r2SCAN+U predicts that orthorhombic TiV₂O₄ (titanium vanadium oxide) [Cmmm] has a bulk modulus B of 127 GPa.
r2SCAN+rVV10 gives orthorhombic Hf₃GeN [Cmcm] a bulk modulus B of 185 GPa.
r2SCAN+rVV10 gives orthorhombic Cu₃VTe₂Se₂ [Cmm2] a bulk modulus B of 40 GPa.
r2SCAN meta-GGA predicts that orthorhombic Rb₃Au₇ intermetallic [Cmmm] has a bulk modulus B of 55 GPa.
r2SCAN meta-GGA predicts that orthorhombic Ca₃HgO₄ (calcium mercury oxide) [Pmmn] has a bulk modulus B of 95 GPa.
r2SCAN meta-GGA predicts that rhombohedral Li₃Sc₅O₈ (lithium scandium oxide) [R3̄m] has a bulk modulus B of 142 GPa.
r2SCAN+rVV10 gives monoclinic Ti₅NbC₅ (titanium niobium carbide) [C2/m] a bulk modulus B of 239 GPa.
r2SCAN+rVV10 gives rhombohedral Rb₃CuTe₂ (rubidium copper telluride) [R3̄c] a bulk modulus B of 15 GPa.
r2SCAN meta-GGA predicts that tetragonal PrPd₂Au₄ intermetallic [I4/mmm] has a bulk modulus B of 135 GPa.
r2SCAN meta-GGA gives TiGeSi [Cmcm] a bulk modulus B of 125 GPa.
DFT (PBEsol) gives orthorhombic RhAs (rhodium arsenide) [Pnma] a bulk modulus B of 182 GPa.
DFT (PBEsol) gives hexagonal LiAcBi intermetallic [P6̄m2] a bulk modulus B of 46 GPa.
r2SCAN+rVV10 gives rhombohedral Ga₇Te₁₀ (gallium telluride) [R32] a bulk modulus B of 25 GPa.
r2SCAN+rVV10 predicts that orthorhombic Tl₂P₂S₆ [Immm] has a bulk modulus B of 21 GPa.
r2SCAN+rVV10 predicts that orthorhombic Sr₃Ag₆Sn₅ intermetallic [Immm] has a bulk modulus B of 62 GPa.
r2SCAN+U predicts that tetragonal Ba₃SrMo₄O₁₆ (barium strontium molybdenum oxide) [P4̄] has a bulk modulus B of 65 GPa.
In experiments on ZrO2 (phase not stated), the bulk modulus is 212 GPa. r2SCAN+rVV10 predicts that t-ZrO₂ has a bulk modulus B of 196 GPa.
r2SCAN meta-GGA gives tetragonal BaCrN₂ (barium chromium nitride) [P4/nmm] a bulk modulus B of 113 GPa.
r2SCAN meta-GGA predicts that monoclinic Sc₅Ru intermetallic [C2/m] has a bulk modulus B of 67 GPa.
r2SCAN+rVV10 predicts that trigonal HfZr₂Se₆ (hafnium zirconium selenide) [P3̄m1] has a bulk modulus B of 35 GPa.
r2SCAN meta-GGA predicts that SrCu4Si3 [P4/mmm] has a bulk modulus B of 103 GPa.
r2SCAN meta-GGA gives monoclinic Sr₃IrO₆ (strontium iridium oxide) [P2₁/c] a bulk modulus B of 115 GPa.
r2SCAN+rVV10 gives Ba2SrO3 [Immm] a bulk modulus B of 83 GPa.
r2SCAN+rVV10 gives orthorhombic Hg₃CdSe₄ (mercury cadmium selenide) [Pmn2₁] a bulk modulus B of 52 GPa.
r2SCAN meta-GGA gives Ta2Cr3Al [R-3m] a bulk modulus B of 229 GPa.
r2SCAN+rVV10 gives orthorhombic Y₃AuO (yttrium gold oxide) [Pnma] a bulk modulus B of 97 GPa.
r2SCAN+U predicts that orthorhombic LiMnTiO₄ (lithium manganese titanium oxide) [Imma] has a bulk modulus B of 125 GPa.
r2SCAN meta-GGA predicts that monoclinic MnO(SeO₄) [C2/c] has a bulk modulus B of 85 GPa.
r2SCAN meta-GGA predicts that tetragonal Fe₄Al₃Si (iron aluminum silicide) [P4/mmm] has a bulk modulus B of 166 GPa.
When CaGeO3 (perovskite) is measured, the bulk modulus is 198 GPa (adiabatic aggregate value). r2SCAN meta-GGA gives monoclinic CaGeO₃ [C2/c] a bulk modulus B of 95 GPa.
r2SCAN meta-GGA predicts that Nd3Rh3Si [Cmcm] has a bulk modulus B of 96 GPa.
r2SCAN meta-GGA gives trigonal K₂PdC₂ (potassium palladium carbide) [P3̄m1] a bulk modulus B of 38 GPa.